B3LYP-D4/C-PCM predicts that the fifth transition state in the aqueous cleavage of the Si-N bond of Si(NHSiH3)3-NH2 (a cluster model of silicon nitride) by water (helped by H3PO4) (3 further explicit waters, etchant at 1 mol/L, associative path; at this point: Si-O breaks) has a silicon–nitrogen separation along the bond to the leaving group of 1.979 angstrom and an absolute value of the imaginary frequency of 40 cm⁻¹.

GGA-PBEsol gives polar orthorhombic (Pca21) ZrO2 with Ge on 6.25% of the cation sites ((001) film at -2% biaxial strain, one quasi-random Zr30Ge2O64 cell, uniform polarization reversal with oxygen crossing the cation planes, through Pbcm) (remark: not checked against measurements) a ΔE<sub>sw</sub> (switching barrier) of 121.3 meV per formula unit, an energy difference between the reversed and initial states at fixed dopant positions of 0.4 meV per formula unit and a half of the polarisation reversal 2P_s along the c-axis of 73.4 μC/cm².

ωB97M(2)//PBE0-D3(BJ) gives the gas-phase reaction V(NtBu)(NMe2)3 → V(NtBu)(NMe2)2 + NMe2 (remark: not checked against measurements; far from the other functionals) an enthalpy of bond dissociation at 298 K of 322.4 kJ/mol.

scalar-relativistic r2SCAN gives an isolated system of one neutral hafnium atom and one neutral bismuth atom (lowest electronic state found, relative to the separated-atom limit) (remark: not checked against measurements; lacks spin-orbit coupling, which matters here) an E<sub>int</sub> at R = 2 Å of 3.586 eV, an E<sub>int</sub> at R = 2.2 Å of -0.388 eV and an E<sub>int</sub> at R = 2.4 Å of -1.932 eV.

r2SCAN meta-GGA predicts that the C<sub>i</sub> defect in monoclinic HfO<sub>2</sub> (net charge +2 e) has a Bader atomic charge at a single O site (distance to defect centre: 3.4 Å) of -1.35 e, a Bader atomic charge at a single O site (distance to defect centre: 4.1 Å) of -1.33 e and a Bader atomic charge at a single O site (distance to defect centre: 4.4 Å) of -1.33 e.

DFT-LDA gives wurtzite AlN with Gd on 8.33% of the cation sites ((0001) film at +2% biaxial strain, one quasi-random Al44Gd4N48 cell, single domain) (remark: not checked against measurements) a piezoelectric coefficient e<sub>33</sub> of 2.23 C/m2, a piezoelectric coefficient e<sub>31</sub> of -0.61 C/m2, a piezoelectric coefficient e<sub>15</sub> of -0.24 C/m2 and a thin-film piezoelectric stress constant e31,f (clamped) of -1.55 C/m2.

r2SCAN-D4//ωB97X-D3(BJ) predicts that the gas-phase dissociative electron attachment e⁻ + EtOH → CH3CHOH + H⁻ (parent molecule: ethanol) (remark: not checked against measurements) has an E<sub>th</sub> (thermochemical, 0 K) of 3.08 eV.

HSE06 hybrid DFT gives the Sn<sub>Si</sub>–O<sub>i</sub> center in quartz (SiO<sub>2</sub>) (P3<sub>2</sub>21) (charge +2, spin 1, about C1 symmetry, nucleus: Sn with 5 O at 1.88 to 2.39 Å, part of the defect, 3.42 Å from the atom with the most spin) a spin density integrated over the atom's Voronoi cell of 0.000 electrons.

PW6B95-D3(BJ)//ωB97X-D3(BJ) predicts that the gas-phase abstraction Pt(CH3)2(cod) + Cl → Pt(cyclo[CH2CH2CHCHCH2CHCHCH])(CH3)2 + HCl (cod: 1,5-cyclooctadiene) (remark: the same calculation in ωB97M-V missed its lab check on transition metals' reaction enthalpies) has a ΔH<sub>rxn</sub> at 298 K of -65.5 kJ/mol.

RPBE//rev-vdW-DF2 predicts that SiI<sub>2</sub>(CH<sub>3</sub>)<sub>2</sub>(a) → SiI<sub>2</sub>CH<sub>3</sub>(a) + CH<sub>3</sub>(a) on the molybdenum (110) surface (remark: not checked against measurements) has a reaction energy relative to isolated adsorbed species, without coadsorbate interactions of 0.06 eV.

r2SCAN meta-GGA gives Dy-doped antipolar orthorhombic Pbca HfO<sub>2</sub> with 18.8% Dy on the cation sites and 4.69% charge-compensating O vacancies on the O sites (zero stress, one Hf<sub>26</sub>Dy<sub>6</sub>O<sub>61</sub> special quasirandom structure (SQS)) (remark: not checked against measurements; the polar phase is strongly distorted; a more distorted form of the stress-free antipolar phase is lower) an E − E_Pca2_1 of 2.7 meV per formula unit.

GGA-PBEsol gives an isolated [100] wire in vacuum, 0.55 nm in diameter, of cubic CoAl (Pm-3m) (Al<sub>3</sub>Co<sub>3</sub> per period, 6 atoms in total) (remark: its moments gain little, and may vanish with more k-points) a density of states at the Fermi level of 0.779 states/(eV atom).

RPBE on rescaled r2SCAN geometries gives a freestanding 0.42 nm thick membrane with (100) surface orientation, made of cubic TiN (Fm-3m) (thickness of 2 atomic planes) a density of states at the Fermi level of 0.617 states/(eV atom).

RPBE//rev-vdW-DF2 gives the reaction Ir(cod)(Cp)* + O* → Ir(Cp)* + cyclo[CH(O)CH2CH2CHCHCH2CH2CH]* on Ir(111) (cod: 1,5-cyclooctadiene) (remark: this method puts whole depositions too far uphill) a reaction energy relative to isolated adsorbed species, without coadsorbate interactions of -0.97 eV.

r2SCAN-D4//PBE0-D3(BJ) predicts that the gas-phase reaction AlMe2(NCO) → AlMe2 + NCO (remark: not checked against measurements) has an enthalpy of bond dissociation at 298 K of 511.6 kJ/mol.

rev-vdW-DF2 predicts that the reaction HCHO* → CH2* + O* on Al-terminated θ-CuAl2(001) has a stretched C-O bond length in the TS geometry (bond breaking) of 2.24 angstrom, a ν‡ (magnitude of the imaginary frequency, fixed slab) of 273 cm⁻¹, a transition-state net Bader charge of the adsorbate of -2.17 e and a zero-point vibrational energy correction to the forward reaction barrier of -0.10 eV.

r2SCAN meta-GGA predicts that an O atom (bonded to 2 In and 2 Ga; 3.04 Å from the defect) at an O vacancy holding one H (charge +1; as H on metal; the missing O was bonded to 2 In, 1 Ga and 1 Zn; nearest metals Ga at 2.0 Å, In at 2.3 Å, Zn at 2.3 Å, In at 2.4 Å and Zn at 3.3 Å) in amorphous form of InGaZnO<sub>4</sub> (remark: not checked against measurements; a learned potential made the glass; without the cell's charged background, about 0.2 eV higher per unit of positive charge; with the core hole its sign may differ) has an initial-state O 1s core-level shift (CLS) from the mean O binding energy in the defect-free film of 0.66 eV and an initial-state ΔBE(O 1s) vs. the same atom without the defect of 0.09 eV.

r2SCAN meta-GGA gives an isolated [001] wire in vacuum, 0.56 nm in diameter, of orthorhombic TiSi<sub>2</sub> (Fddd) (crystal axes a, b, c in increasing length, each repeating unit containing 15 atoms as Ti<sub>5</sub>Si<sub>10</sub>) (remark: partly reconstructed from the ideal cut; magnetic here, unlike the bulk, perhaps spuriously) a largest atomic moment, m<sub>max</sub> of 0.52 μB, a minimum atomic magnetic moment m<sub>min</sub> (negative when opposite to the largest moment) of -0.28 μB and a net magnetic moment per 15-atom cell (sum of atomic moments) of 0.02 μB.

CCSD(T)//ωB97X-D3(BJ) gives the gas-phase ion-pair formation e⁻ + RhMeF2 → RhF2⁻ + CH3⁺ + e⁻ (remark: not checked against measurements) an E<sub>th</sub> (thermochemical, 0 K) of 9.04 eV.

a collision-limit estimate on r2SCAN-D4//PBE0-D3(BJ) predicts that the gas-phase reaction W(CO)3 → W(CO)2 + CO (remark: not checked against measurements) has an upper-bound log10 k(p→∞) at 200 °C, with k in s⁻¹ of -13.2, an upper-bound log10 k(p→∞) at 300 °C, with k in s⁻¹ of -7.7 and an upper-bound log10 k(p→∞) at 400 °C, with k in s⁻¹ of -3.7.

LAK ΔSCF on r2SCAN geometries predicts that a Hf atom (bonded to 5 O at 1.96 to 2.69 Å and 1 Pt at 2.62 Å; 2.5 Å into the monoclinic HfO2(010) from the electrode's outer plane) in a stack of monoclinic HfO2(010) between Pt(111) electrodes (remark: atoms' shifts narrowly missed their lab check; one small model of the interface; the oxide's binding energies are probably too high) has a Hf 4f binding energy relative to gas-phase HfF<sub>4</sub> (solid referenced to the Fermi level, gas to the vacuum level) of -9.50 eV.

HSE06 on r2SCAN geometries gives an O atom (bonded to 2 In and 1 Zn; 3.93 Å from the defect) at an O vacancy holding one H (charge -1; as H on metal; the missing O was bonded to 1 In and 3 Zn; nearest metals Zn at 1.9 Å, Zn at 2.0 Å, Zn at 2.1 Å, In at 2.1 Å and Zn at 3.0 Å) in amorphous In-Zn mixed oxide with a molar In-to-Zn ratio of 1:3 (remark: such values missed their lab check; a learned potential made the glass; it may ionize in a larger cell; metals trap two of the electrons, and in HSE06 such forms are almost never as stable as charge +1) a NQCC C_Q for ¹⁷O of 4.17 MHz.

r2SCAN meta-GGA gives an O atom (neighbours Ga at 1.87 Å (which has 5 O), Ga at 1.90 Å (4 O), Zn at 1.98 Å (4 O); 3.96 Å from the defect) at an O vacancy (charge +2; the missing O was bonded to 1 In, 1 Ga and 1 Zn; nearest metals In at 2.2 Å, Ga at 2.5 Å, Zn at 2.7 Å, Zn at 3.0 Å and Ga at 3.8 Å) in amorphous indium gallium zinc oxide with an atomic ratio of In:Ga:Zn = 1:3:2 (remark: such values missed their lab check; a learned potential made the glass; includes a lasting rearrangement of the glass) a NQCC C_Q for ¹⁷O of 4.93 MHz and a quadrupolar asymmetry of 0.26.

HSE06 hybrid DFT gives Sr on Ge's site in zinc-blende GeSi (F-43m) (remark: a further charge may be stable; a charge may not be stable) a lowest thermodynamically stable charge state of -2 e.